orthorhombic Li2MnGeSe4 (No. 31)
functional: r2SCAN
mean atoms-in-molecules (AIM) basin volume for Li: 3.8 Å³
mean atoms-in-molecules (AIM) basin volume for Mn: 15.7 Å³
mean atoms-in-molecules (AIM) basin volume for Ge: 15.6 Å³
mean atoms-in-molecules (AIM) basin volume for Se: 38.3 Å³

trigonal Ti2Rh3Zn (No. 164)
functional: r2SCAN
mean atoms-in-molecules (AIM) basin volume for Ti: 9.1 Å³
mean atoms-in-molecules (AIM) basin volume for Rh: 18.4 Å³
mean atoms-in-molecules (AIM) basin volume for Zn: 11.5 Å³

CrB-type YGe (Cmcm)
functional: r2SCAN
mean atoms-in-molecules (AIM) basin volume for Y: 17.0 Å³
mean atoms-in-molecules (AIM) basin volume for Ge: 28.5 Å³

CuNb4Se8 (C2/m)
functional: r²SCAN+rVV10
mean atoms-in-molecules (AIM) basin volume for Cu: 11.5 Å³
mean atoms-in-molecules (AIM) basin volume for Nb: 14.1 Å³
mean atoms-in-molecules (AIM) basin volume for Se: 24.8 Å³

orthorhombic Cr3O8 (No. 58)
functional: r²SCAN+U
mean atoms-in-molecules (AIM) basin volume for Cr: 7.2 Å³
mean atoms-in-molecules (AIM) basin volume for O: 15.6 Å³

NiAgSn2 (P-3m1)
functional: r2SCAN
mean atoms-in-molecules (AIM) basin volume for Ni: 14.3 Å³
mean atoms-in-molecules (AIM) basin volume for Ag: 20.7 Å³
mean atoms-in-molecules (AIM) basin volume for Sn: 22.1 Å³

monoclinic Na3Ba2PaSe6 (No. 12)
functional: r²SCAN+rVV10
mean atoms-in-molecules (AIM) basin volume for Na: 10.4 Å³
mean atoms-in-molecules (AIM) basin volume for Ba: 27.5 Å³
mean atoms-in-molecules (AIM) basin volume for Pa: 20.2 Å³
mean atoms-in-molecules (AIM) basin volume for Se: 41.4 Å³

6H-perovskite Ba3BiIr2O9
functional: r2SCAN
mean atoms-in-molecules (AIM) basin volume for Ba: 23.1 Å³
mean atoms-in-molecules (AIM) basin volume for Bi: 15.7 Å³
mean atoms-in-molecules (AIM) basin volume for Ir: 11.4 Å³
mean atoms-in-molecules (AIM) basin volume for O: 13.1 Å³